DFT results

r2SCAN shifted to the HSE06 gap predicts that KTl2MgF5 (Immm) has an a-axis refractive index at 589 nm of 1.85, a refractive index along the b axis at 589 nm of 1.82 and an index of refraction along c at a wavelength of 589 nm of 1.75.

r2SCAN predicts that V6Mo5Ru (Immm) has a nearest-neighbour bond length d(V–Mo) of 2.62 angstrom and a nearest-neighbour bond length d(V–Ru) of 2.63 angstrom.

r2SCAN predicts that CaAuF4 (#140) has a maximum spin moment within an atomic sphere of 0.59 μB and an energy of the most stable non-altermagnetic spin configuration with respect to the most stable altermagnetic one of -6.9 meV per magnetic atom.

r2SCAN+rVV10 gives CeSe2I2 (C2/m) a density of states effective mass for electrons of 27 m_0, an electron effective density of states (Nc) at room temperature of 3.4e+21 cm^-3, a ΔE to next CB of 0.07 eV, an effective mass (holes) of 5.4 m_0, an in-plane effective mass of holes of 6.2 m_0 and a density of states effective mass of holes of 7.3 m_0.